At the PBEsol level, ordered Mg0.5Zn0.5S0.25Se0.75 [P3m1] (-2% uniaxial strain along [11-20]) shows a static dielectric constant ε0 of 8.7.